Simulation summary

Crystal	Space group	System	Functional	Result
BiGaZn	F4̄3m	-	r2SCAN	localized surface plasmon resonance quality factor −ε_1/ε_2 at 633 nm 1.1; solar energy absorption of an opaque layer 18 %; luminous transmittance of a 10 nm thick film 17 %; avg. Im ε_inter for λ from 800 to 2500 nm 167
Os₂NiLa₆Br₃	C2/m	-	r2SCAN+rVV10	average La Bader charge 1.33 e; average Ni Bader charge -1.47 e; average Os Bader charge -1.98 e; average Br Bader charge -0.84 e
FeMg₂SbO₆	R3	-	r2SCAN+U shifted to the HSE06 gap	energy at which direct absorption first reaches 1 per micrometre 4.01 eV; computed absorption threshold measured from the band-gap energy 0.17 eV; energy at which direct absorption first reaches 10 per micrometre 4.57 eV; absorption coefficient at 589 nm from direct transitions 0.00 per μm; ideal solar cell efficiency for a 0.5 μm thick absorber with direct absorption only 0.0 %
VCdO₃	Pnma	-	r2SCAN+U shifted to the HSE06 gap	refractive index n along [100] at λ = 589 nm 2.08; real part of the refractive index for E ∥ b at 589 nm 2.05; n_c(589 nm) 2.21
YMgIn	P-62m	-	r2SCAN	R at λ = 450 nm 54 %; R at λ = 550 nm 61 %; R at λ = 633 nm 60 %; R at λ = 650 nm 62 %
CsClO₂	Cmcm	-	r2SCAN	electron effective mass 0.89 m₀
EuSb2F12	C2	121Sb Mössbauer spectrum	r2SCAN+rVV10	Sb isomer shift relative to InSb 9.00 mm/s; eQV_zz(Sb) -2.50 mm/s; main component V_zz of the EFG tensor at Sb 5.69 ×10²¹ V/m²; asymmetry parameter η of the Sb EFG tensor 0.24
Fe₂LaGeC	Cmcm	-	r2SCAN	magnetic moment per atom 0.00 μB per atom